First-principles data

gaseous 4-NCC6H4NH2, name: 4-aminobenzonitrile
functional: B2GP-PLYP-D3(BJ)//ωB97X-D3(BJ)
remark: not checked against measurements; more diffuse functions might bind the anion more; the ion is at best metastable
VDE (anion): 0.03 eV

gaseous Ru(OH), name: hydroxoruthenium
functional: r2SCAN-D4//ωB97X-D3(BJ)
remark: not checked against measurements; a ground state's spin is unsure; not a one-electron transition, so may not be a spectrum's first strong band
VDE (anion): 1.14 eV

gaseous RuF2Cl2, name: dichlorodifluororuthenium
functional: r2SCAN-D4//ωB97X-D3(BJ)
remark: not checked against measurements
VDE (anion): 4.26 eV

gaseous ZnMeI, name: iodo(methyl)zinc
functional: PBE0-D3(BJ)//ωB97X-D3(BJ)
remark: not checked against measurements; probably a little low, as the bonds to iodine come out too short
VDE (anion): 1.41 eV